First-principles data

aluminum–platinum neutral-atom pair in isolation, spin-polarized (unrestricted), lowest state found by scalar-relativistic ωB97M-V (remark: unlike r2SCAN's) => net number of unpaired spins (0.5 Å apart) 1, net number of unpaired spins (1 Å apart) 1
xenon–platinum neutral-atom pair in isolation, spin-polarized (unrestricted), lowest state found by scalar-relativistic r2SCAN (remark: spin-contaminated, so the true ground state's may differ) => net number of unpaired spins (0.7 Å apart) 0.00
germanium–platinum neutral-atom pair in isolation, spin-polarized (unrestricted), lowest state found by scalar-relativistic r2SCAN => net number of unpaired spins (0.8 Å apart) 2, net number of unpaired spins (0.9 Å apart) 2, net number of unpaired spins (1 Å apart) 2, net number of unpaired spins (1.1 Å apart) 2, net number of unpaired spins (1.2 Å apart) 0.00, net number of unpaired spins (1.3 Å apart) 0.00
an isolated pair of neutral C and Ge atoms, lowest electronic state found, spin-unrestricted by scalar-relativistic MP2 (remark: unlike r2SCAN's) => net number of unpaired spins (1.5 Å apart) 0.00
an isolated pair of neutral Mg and Bi atoms, lowest electronic state found, spin-unrestricted by scalar-relativistic r2SCAN => net number of unpaired spins (0.25 Å apart) 1, net number of unpaired spins (0.3 Å apart) 1, net number of unpaired spins (0.35 Å apart) 1, net number of unpaired spins (0.4 Å apart) 1, net number of unpaired spins (0.45 Å apart) 1, net number of unpaired spins (0.5 Å apart) 1
boron–tin neutral-atom pair in isolation, spin-polarized (unrestricted), lowest state found by scalar-relativistic Hartree-Fock (remark: unlike r2SCAN's) => net number of unpaired spins (1.6 Å apart) 3
krypton–silver neutral-atom pair in isolation, spin-polarized (unrestricted), lowest state found by scalar-relativistic r2SCAN => net number of unpaired spins (0.3 Å apart) 1, net number of unpaired spins (0.35 Å apart) 1, net number of unpaired spins (0.45 Å apart) 3, net number of unpaired spins (0.5 Å apart) 3, net number of unpaired spins (0.6 Å apart) 1, net number of unpaired spins (0.7 Å apart) 1
isolated neutral V atom, lowest-energy spin-unrestricted solution found by scalar-relativistic ωB97M-V => net number of unpaired spins 3
magnesium–thallium neutral-atom pair in isolation, spin-polarized (unrestricted), lowest state found by scalar-relativistic PBE0 (remark: unlike r2SCAN's) => net number of unpaired spins (1.8 Å apart) 1
beryllium–calcium neutral-atom pair in isolation, spin-polarized (unrestricted), lowest state found by scalar-relativistic PBE0 (remark: unlike r2SCAN's) => net number of unpaired spins (0.125 Å apart) 2, net number of unpaired spins (0.4 Å apart) 2, net number of unpaired spins (2.6 Å apart) 0.00
lanthanum–bismuth neutral-atom pair in isolation, spin-polarized (unrestricted), lowest state found by scalar-relativistic LDA (remark: unlike r2SCAN's) => net number of unpaired spins (0.7 Å apart) 4, net number of unpaired spins (2.2 Å apart) 0.00
an isolated pair of neutral Fe and Mo atoms, lowest electronic state found, spin-unrestricted by scalar-relativistic r2SCAN => net number of unpaired spins (0.25 Å apart) 0.00, net number of unpaired spins (0.3 Å apart) 0.00, net number of unpaired spins (0.35 Å apart) 0.00, net number of unpaired spins (0.4 Å apart) 0.00, net number of unpaired spins (0.45 Å apart) 0.00, net number of unpaired spins (0.5 Å apart) 0.00